Computed values

crystal & symmetry & functional & result \\
\hline
Ta3Mo(PO4)6 & R3 & r²SCAN+U & electron mass (in the ab plane) 6.3 m_e; electron mass (along c) 6.4 m_e \\
RuSrO₄F & C2/m & r2SCAN & electron mass (along a) 10 m_e; electron mass (along b) 11 m_e; electron mass (normal to the ab plane) 34 m_e \\
LaBrClF & R3m & r²SCAN+rVV10 & electron mass (along c) 36 m_e \\
MgGeF₆ & R3̄ & r2SCAN & electron mass (in the ab plane) 0.68 m_e; electron mass (along c) 0.63 m_e \\